We ran CCSD(T)//ωB97X-D3(BJ) on Cl atom elimination from SiCl₂ upon gas-phase electron capture to leave the SiCl⁻ anion (remark: not checked against measurements) and found that its thermochemical threshold E_th(0 K) is 3.18 eV. We ran B2GP-PLYP-D3(BJ)//ωB97X-D3(BJ) on the gas-phase dissociative electron attachment e⁻ + (CH2SiCl2)2 → C2H3Cl4Si2 (SMILES Cl[Si]1(Cl)[CH][Si](Cl)(Cl)C1) + H⁻ (parent molecule: 1,1,3,3-tetrachloro-1,3-disilacyclobutane) (remark: not checked against measurements) and found that its thermochemical threshold E_th(0 K) is 3.65 eV. We ran HSE06 on r²SCAN geometries on an O atom (bonded to 1 In, 2 Ga and 1 Zn; 3.96 Å from the defect) at an O vacancy holding two H (charge +2; as one H on metal and a hydroxyl; the missing O was bonded to 2 In, 1 Ga and 1 Zn; nearest metals Ga at 1.8 Å, In at 2.2 Å, Zn at 2.5 Å, In at 2.5 Å and In at 3.6 Å) in amorphous In-Ga-Zn-O (In:Ga:Zn = 2:3:1) (remark: such values missed their lab check; a learned potential made the glass) and found that its ¹⁷O quadrupolar coupling constant C_Q is 3.27 MHz. We ran r²SCAN+rVV10 on pseudomorphic Zn on Os(0001) (1 monolayer) and found that its work function (WF) is 4.73 eV, its d_min(first layer–Os_sub) is 2.70 Å, its first-layer Bader charge per atom is 0.14 e and its surface-layer spin moment per atom, magnitude, from Hirshfeld analysis is 0.00 μ_B. We ran r²SCAN+rVV10 on a gain peak (mostly the twist of NH2 bonded to two Si; the higher in wavenumber of 2 such) in the infrared difference spectrum (after less before, reacting groups only, field normal to the surface, 20 cm-1 line width) of the step N-H* + MoF6 → N-MoF5* + HF on β-Si₃N₄(0001) with 6.0 NH₂/nm² and 6.0 NH/nm² (in-plane cell area of 1.5 nm²) (remark: not checked against measurements; the product may have lower forms) and found that its gain in integrated IR intensity per cell, taken as that of one line of matching height is 54 km/mol. We ran r2SCAN meta-GGA on an In atom (bonded to 5 O; to 6 O without the defect; 2.71 Å from the defect) at an O vacancy (charge +2; the missing O was bonded to 4 In; nearest metals In at 2.1 Å, In at 2.3 Å, In at 2.7 Å, In at 2.9 Å and In at 3.2 Å) in amorphous In-Ga-Zn-O (In:Ga:Zn = 10:1:1) (remark: such values missed their lab check, which had only other elements; a learned potential made the glass) and found that its QCC C_Q for In-115 is -132 MHz and its electric field gradient asymmetry parameter is 0.53. We ran r²SCAN+rVV10 on an isolated slab with 5 metal-atom layers built from bulk P21/c ZrO₂ in the (-111) orientation (bare slab, in-plane cell relaxed, areas from the unrelaxed cell) (remark: not checked against measurements) and found that its surface energy (mean of both faces) is 1.33 J m-2, its excess energy over the monoclinic bulk crystal (space group P21/c) is 369.3 meV per cation and its vacuum-level difference ΔE_vac between the two sides (absolute value) is 0.00 eV. We ran r2SCAN meta-GGA on Te-doped Si (Fd-3m, 7.7×10²⁰ cm⁻³, 1.56 at.% substitutional Te) (periodic neutral impurities, r2SCAN lattice of the undoped host, spin-orbit coupling neglected) (remark: not checked against measurements) and found that its Fermi level position above the conduction band edge of the undoped host in the rigid-band approximation (RBA) at the same electron count is 0.349 eV and its g(E_F) of the undoped host in the rigid-band model at equal electron concentration is 7.8e+21 per eV per cm³. When an Al atom (bonded to 3 O at 1.76 to 1.81 Å and 1 N at 1.87 Å; bonded to the added N; 3.1 Å into the amorphous Al2O3 from the electrode's outer plane) at interstitial N (1.3 Å outside the electrode's outer plane) in a stack of Mo(110)/a-Al₂O₃/Mo(110) (+6.2 O/nm²) is calculated with PBEsol ΔSCF on r²SCAN geometries (remark: atoms' shifts narrowly missed their lab check; one small model of the interface; the stack has a lower, rebuilt form; includes a wider rearrangement of the stack; the frozen core made Al's shifts 12% off in test molecules), the Al 2p core-level shift relative to the same atom in the defect-free structure is -0.77 eV, the Al 2p core-level shift in the initial-state approximation, with respect to the same atom in the absence of the defect is -0.66 eV and the final-state relaxation contribution to the Al 2p BE shift vs. the same atom with no defect is -0.11 eV. When an In atom (bonded to 5 O; 3.83 Å from the defect) at interstitial H (charge +1; as a hydroxyl; nearest metals Zn at 2.5 Å, In at 2.5 Å, Zn at 2.7 Å, In at 2.8 Å and Ga at 3.5 Å) in amorphous In-Ga-Zn oxide (In:Ga:Zn = 3:1:2) is calculated with LAK on r²SCAN geometries (remark: such values missed their lab check, which had only other elements; a learned potential made the glass; includes a lasting rearrangement of the glass), the QCC C_Q for In-115 is -150 MHz. When L1₁-ordered PtCu is calculated with r2SCAN meta-GGA (remark: not checked against measurements), the S_F,open/S_F,total is 79 % and the fraction of the total Fermi surface area in closed hole pockets is 22 %. When the reaction Ru(CH3)Cp(CO)2* + H* → Ru(CH3)(CO)2* + CpH* on Ru(0001) is calculated with harmonic transition-state theory on r²SCAN+rVV10//rev-vdW-DF2 (remark: the same calculation in rev-vdW-DF2 missed its lab check on barriers; only an estimate, as no saddle converged), the log10 of the forward rate coefficient in s⁻¹ per surface site at 200 °C, for unit coverages of the reactants is 2.8, the log10 of the forward rate coefficient in s⁻¹ per surface site at 300 °C, for unit coverages of the reactants is 4.8, the log10 of the forward rate coefficient in s⁻¹ per surface site at 400 °C, for unit coverages of the reactants is 6.1 and the log10 of the reverse reaction rate per site in s⁻¹ at unit coverages and 300 °C is 1.4. When an In atom (with a share of the trapped electrons; neighbours O at 2.15, 2.19 and 2.33 Å; nearest metal In at 2.87 Å; 2.96 Å from the defect) at an O vacancy holding one H (charge -1; as H on metal; the missing O was bonded to 2 In, 1 Ga and 1 Zn; nearest metals Ga at 1.7 Å, Zn at 2.6 Å, In at 2.6 Å, In at 3.0 Å and Zn at 3.4 Å) in amorphous InGaZnO₄ with a low mass density of 4.75 g cm⁻³ is calculated with r2SCAN meta-GGA (remark: a learned potential made the glass; it may ionize in a larger cell; metals trap two of the electrons, and in HSE06 such forms are almost never as stable as charge +1; includes a lasting rearrangement of the glass), the s-electron gain inside the atomic sphere vs. the same atom with no defect is 0.29. When gaseous RuCl2(CO)3 (partial pressure 10 Pa in 100 Pa of N₂) is calculated with ωB97M-V//PBE0-D3(BJ) (remark: not checked against measurements), the log10 of the equilibrium monomer fraction at 100 °C, per formula unit is -8.3, the log10 of the equilibrium monomer fraction at 200 °C, per formula unit is -4.9, the log10 of the equilibrium monomer fraction at 300 °C, per formula unit is -2.7 and the log10 of the equilibrium monomer fraction at 400 °C, per formula unit is -1.2. When HfNiGe in Pnma (DFT-r2SCAN optimised structure, b_0 < a_0 < c_0) is calculated with DFT (PBEsol), the ballistic-limit conductance per cross-sectional area, current crossing the (001) plane is 0.0716 ×10¹⁵ S/m², the ballistic-limit conductance per cross-sectional area, current crossing the (100) plane is 0.0533 ×10¹⁵ S/m², the ballistic-limit conductance per cross-sectional area, current crossing the (010) plane is 0.0857 ×10¹⁵ S/m², the ballistic-limit conductance per cross-sectional area, current crossing the (110) plane is 0.0805 ×10¹⁵ S/m², the ballistic-limit conductance per cross-sectional area, current crossing the (101) plane is 0.0681 ×10¹⁵ S/m² and the ballistic-limit conductance per cross-sectional area, current crossing the (011) plane is 0.0835 ×10¹⁵ S/m². When the reaction MgClBr(g) + e⁻ → MgBr⁺(g) + Cl⁻(g) + e⁻ is calculated with ωB97M-V//ωB97X-D3(BJ) (remark: not checked against measurements), the thermochemical threshold E_th(0 K) is 8.72 eV.